Calculated properties

DFT (LDA) run on Al4Ni3CoSi4 (space group P2_1/m, monoclinic), 4 + 4 superlattice finished: mean interatomic distance between silicon and its 4 nearest neighbouring atoms = 2.312 Å, mean interatomic distance between aluminum and its 4 nearest neighbouring atoms = 2.410 Å